Calculated properties

Within r²SCAN, rock-salt ZrN in Fm-3m is found to have a density of states within about 0.2 eV of the Fermi energy of 0.323 states/eV per atom and a Fermi velocity averaged over the Fermi surface of 10.47 10⁵ m/s. The (100) facet of Co2HfSi2 in I4/mmm (9.3 Å film) was studied in r²SCAN, where its density of states within about 0.2 eV of the Fermi energy equals 0.815 states/eV per atom. Within PW91, the (11-20) facet of δ-AuSn in P6_3/mmc (8.7 Å film) is found to have a density of states within about 0.2 eV of the Fermi energy of 0.426 states/eV per atom. Within PBE, the (110) surface of BaFe2S3 in Cmcm (13.5 Å film) (remark: doubtful) is found to have a density of states within about 0.2 eV of the Fermi energy of 0.663 states/eV per atom. Within PBE, the (001) surface of TiW2 in Fmmm (13.3 Å film) is found to have a density of states within about 0.2 eV of the Fermi energy of 1.052 states/eV per atom. The (110) surface of CdO in Fm-3m (9.9 Å film) was studied in r²SCAN, where its density of states within about 0.2 eV of the Fermi energy equals 0.128 states/eV per atom. PdPtTe2 in R3m was studied in PW91, where its density of states within about 0.2 eV of the Fermi energy equals 0.495 states/eV per atom and its Fermi velocity averaged over the Fermi surface equals 7.475 10⁵ m/s. The (010) facet of TiAlAs in Fdd2 (4.4 Å film) was studied in PBE, where its density of states within about 0.2 eV of the Fermi energy equals 0.759 states/eV per atom.